Computed values

With r2SCAN+D3(BJ), we obtain for ThOHCl in R-3m a computed band gap Eg of 4.1 eV.